Calculated properties

crystal & system & functional & remark & result \\
\hline
bare (100) face of TiN & reaction [C2H5S]* + Ru(EtCp)2 → EtCp* + [C2H5S]Ru(EtCp) (Ru(EtCp)2 = bis(ethylcyclopentadienyl)ruthenium) at a full inhibitor layer of diethyl disulfide (bound by Et2S2 → 2 C2H5S*; 2.8 per nm²), 1.78 nm² cell & r2SCAN+rVV10 & not checked against measurements; from a constrained structure, not a true saddle & apparent activation energy relative to the separated reactants 4.65 eV \\
W(110), with half a layer of O in threefold hollows (2×1) & reaction MoO2Cl2 → MoO2Cl* + Cl* at a full inhibitor layer of (dimethylamino)trimethylsilane (bound by SiMe3(NMe2) → SiC3H9* + C2H6N*; 1.2 per nm²), less one molecule per cell,, 1.70 nm² cell & rev-vdW-DF2//r2SCAN+rVV10 & not checked against measurements; from a constrained structure, not a true saddle & apparent activation energy relative to the separated reactants -2.01 eV; transition-state energy difference between the inhibited and uninhibited surfaces (inhibited − uninhibited, each at its best site) -0.26 eV \\
amorphous HfO$_2$ with 6.7×10¹⁴ OH/cm² & reaction O-H* + HfCpCl3 → O-HfCl3* + CpH (HfCpCl3 = trichloro(cyclopentadienyl)hafnium) at a full inhibitor layer of aniline (bound by aniline + OH* → C6H6N* + H2O; 4.2 per nm²), less one molecule per cell,, 1.19 nm² cell & HSE06-D3(BJ)//r2SCAN+rVV10 & not checked against measurements; one patch of a glass that a learned potential made & apparent activation energy relative to the separated reactants 0.60 eV; E$_a$ from the adsorbed state 1.53 eV; transition-state energy difference between the inhibited and uninhibited surfaces (inhibited − uninhibited, each at its best site) 1.91 eV; reaction energy before product desorption, relative to the separated reactants 0.03 eV; ΔE$_r$ for non-interacting reactants going to non-interacting products 0.40 eV \\
clean Cu(111) & reaction [C6H6O3P]* + HfCl4 → Cl* + [C6H6O3P]HfCl3* at a full inhibitor layer of phenylphosphonic acid (bound by PhPO3H2 → PC6H6O3* + ½ H2; 4.7 per nm²), 1.48 nm² cell & optB88-vdW//r2SCAN+rVV10 & not checked against measurements; a higher saddle may lie on the way; from a constrained structure, not a true saddle; includes a rearrangement of the surface & apparent activation energy relative to the separated reactants 0.84 eV; E$_a$ from the adsorbed state 1.35 eV \\
clean Mo(110) & reaction Ta(NtBu)(NMe2)3 → Ta(NtBu)(NMe2)2* + NMe2* (Ta(NtBu)(NMe2)3 = (tert-butylimido)tris(dimethylamido)tantalum) at a full inhibitor layer of aniline (bound by aniline → C6H6N* + ½ H2; 2.6 per nm²), less one molecule per cell,, 1.54 nm² cell & optB88-vdW//r2SCAN+rVV10 & not checked against measurements; from a constrained structure, not a true saddle & apparent activation energy relative to the separated reactants -0.57 eV; transition-state energy difference between the inhibited and uninhibited surfaces (inhibited − uninhibited, each at its best site) 2.88 eV \\
wurtzite CoO(0001) with 5.7 bridging OH per nm² (a model of cobalt's native oxide) & reaction O-H* + Ru(tmm)(CO)3 → O-Ru(CO)3(tmm·H)* (Ru(tmm)(CO)3 = tricarbonyl(trimethylenemethane)ruthenium) at a full inhibitor layer of butylphosphonic acid (bound by BuPO3H2 → PC4H10O3* + H*; 2.8 per nm²), less one molecule per cell,, 1.40 nm² cell & HSE06-D3(BJ)//r2SCAN+rVV10 & not checked against measurements; the reference layer relaxed to a lower form & apparent activation energy relative to the separated reactants 0.84 eV; E$_a$ from the adsorbed state 1.82 eV; transition-state energy difference between the inhibited and uninhibited surfaces (inhibited − uninhibited, each at its best site) 0.47 eV; reaction energy before product desorption, relative to the separated reactants -0.34 eV \\
clean Ru(0001) & reaction Ru(acac)3 → C15H20O6Ru* + H* (by C-H scission; Ru(acac)3 = tris(acetylacetonato)ruthenium) at a full inhibitor layer of bis(dimethylamino)dimethylsilane (bound by SiMe2(NMe2)2 → SiC6H17N2* + ½ H2; 1.9 per nm²), 1.57 nm² cell & optB88-vdW//r2SCAN+rVV10 & not checked against measurements & apparent activation energy relative to the separated reactants -0.46 eV; E$_a$ from the adsorbed state 0.97 eV; transition-state energy difference between the inhibited and uninhibited surfaces (inhibited − uninhibited, each at its best site) 2.26 eV; reaction energy before product desorption, relative to the separated reactants -1.14 eV \\
clean tungsten-terminated WC(0001) & reaction MoO2Cl2 → MoOCl* + O* + Cl* (in which further bonds part too), 0.88 nm² cell & optB88-vdW//r2SCAN+rVV10 & r2SCAN+rVV10 missed its lab check on barriers; a lower path may exist; a structure isn't fully relaxed; other bonds change too & apparent activation energy relative to the separated reactants -3.09 eV \\
amorphous Si$_3$N$_4$ surface with 4.3 NH$_2$ nm⁻² and 4.3 NH nm⁻² & reaction N-H* + SiCl4 → N-SiCl3* + HCl, 1.16 nm² cell & ωB97M-V//r2SCAN+rVV10 & r2SCAN+rVV10 missed its lab check on barriers; a lower path may exist; an adduct forms first, over the path's highest saddle; its edge-sharing tetrahedra may be unusually reactive; one patch of a glass that a learned potential made; the slab has a lower form & transition-state energy (relative to the separated reactants, after an earlier step) -0.36 eV; transition-state energy of an earlier step on adsorption (relative to the separated reactants) -0.31 eV \\
methylated amorphous SiO$_2$ with 2.8 × 10¹⁴ Si-CH$_3$/cm² and 1.4 × 10¹⁴ OH/cm² (SiOCH model) & reaction O-H* + Mn(iPr-amd)2 → O-Mn(iPr-amd)* + HiPr-amd (Mn(iPr-amd)2 = bis(N,N'-diisopropylacetamidinato)manganese) at a full inhibitor layer of (dimethylamino)trimethylsilane (bound by SiMe3(NMe2) + H* → SiC3H9* + C2H7N; 0.7 per nm²), 1.45 nm² cell & HSE06-D3(BJ)//r2SCAN+rVV10 & not checked against measurements; from a constrained structure, not a true saddle; one patch of a glass that a learned potential made; the slab may have a lower form & apparent activation energy relative to the separated reactants -0.82 eV; E$_a$ from the adsorbed state 0.29 eV \\
amorphous Al$_2$O$_3$ with 7.2×10¹⁴ OH/cm² & reaction [C8H18O3P]H* + MoCl5 → [C8H18O3P]MoCl4* + HCl at a full inhibitor layer of octylphosphonic acid (bound by OctPO3H2 → OctPO3H2*; 4.5 per nm²), 1.11 nm² cell & rev-vdW-DF2//r2SCAN+rVV10 & not checked against measurements; from a constrained structure, not a true saddle; one patch of a glass that a learned potential made; the reference layer relaxed to a lower form; the slab has a lower form & apparent activation energy relative to the separated reactants 2.32 eV; E$_a$ from the adsorbed state 2.80 eV \\
amorphous MoO3 with 4.1 OH per nm² (a model of molybdenum's native oxide), carrying the product of O-H* + MoO2(acac)2 → O-MoO2(acac)* + Hacac & reaction MoO2(acac)* + H2 → MoHO(OH)(acac)*, 1.46 nm² cell & r2SCAN+rVV10 & not checked against measurements; one patch of a glass that a learned potential made; the precursor's own reaction is doubtful & apparent activation energy relative to the separated reactants 1.74 eV; reaction energy before product desorption, relative to the separated reactants 0.57 eV \\
Cu$_2$O(100) surface bearing 5.6 bridging OH groups per nm², representing the native oxide of copper & reaction O-H* + HfCl4 → O-HfCl3* + HCl at a full inhibitor layer of acetylacetone (enol) (bound by Hacac + OH* → C5H7O2* + H2O; 2.8 per nm²), less one molecule per cell,, 1.43 nm² cell & optB88-vdW//r2SCAN+rVV10 & not checked against measurements; the inhibitors move aside, over an unknown barrier & apparent activation energy relative to the separated reactants -0.73 eV; E$_a$ from the adsorbed state 1.12 eV; transition-state energy difference between the inhibited and uninhibited surfaces (inhibited − uninhibited, each at its best site) -0.05 eV; reaction energy before product desorption, relative to the separated reactants -0.97 eV; ΔE$_r$ for non-interacting reactants going to non-interacting products -0.81 eV \\
(0001) facet of hexagonal La$_2$O$_3$ bearing 10.0 hydroxyl (OH) groups per square nanometer & reaction [C4H9S]* + Hf(NMe2)4 → NMe2* + [C4H9S]Hf(NMe2)3 (Hf(NMe2)4 = tetrakis(dimethylamido)hafnium) at a full inhibitor layer of butanethiol (bound by BuSH + OH* → C4H9S* + H2O; 5.8 per nm²), less one molecule per cell,, 1.20 nm² cell & r2SCAN+rVV10 & not checked against measurements; from a constrained structure, not a true saddle; other bonds change too; the slab has a lower form; the surface has many forms, and lower ones may exist & apparent activation energy relative to the separated reactants 3.39 eV; E$_a$ from the adsorbed state 4.13 eV \\
bare NiSi(010) slab cut from the Pnma cell with b as its shortest edge & reaction [C4H9S]* + Ru(EtCp)2 → EtCp* + [C4H9S]Ru(EtCp) (Ru(EtCp)2 = bis(ethylcyclopentadienyl)ruthenium) at a full inhibitor layer of butanethiol (bound by BuSH → C4H9S* + H*; 4.4 per nm²), 1.13 nm² cell & r2SCAN+rVV10 & not checked against measurements; from a constrained structure, not a true saddle; the slab has a lower form & apparent activation energy relative to the separated reactants 4.73 eV; E$_a$ from the adsorbed state 5.55 eV \\
CoSi$_2$(111) terminating in a Si-Co-Si sandwich layer, without adsorbates & reaction MoCl5 → MoCl4* + Cl* at a full inhibitor layer of butanethiol (bound by BuSH → C4H9S* + H*; 3.6 per nm²), 1.10 nm² cell & r2SCAN+rVV10 & not checked against measurements; from a constrained structure, not a true saddle & apparent activation energy relative to the separated reactants -1.51 eV; transition-state energy difference between the inhibited and uninhibited surfaces (inhibited − uninhibited, each at its best site) 1.75 eV \\